formula & system & functional & remark & Cl 2p3/2 binding energy (referenced to the vacuum level of the adsorbate-free surface, calibrated to one measured line) [eV] \\
\hline
amorphous HfO$_{2}$ with a surface OH density of 6.7 nm⁻² & Cl atom (bonded to Si; accepting an H bond from O; one of 2 alike) of intact adsorbed Si2Cl6, θ = 0.84 nm⁻² & PBEsol ΔSCF on r²SCAN+rVV10 geometries & its lab check passed, but had no case like this; one small patch, and a learned potential made the glass; at best metastable, as a reacted form is lower & 202.69 \\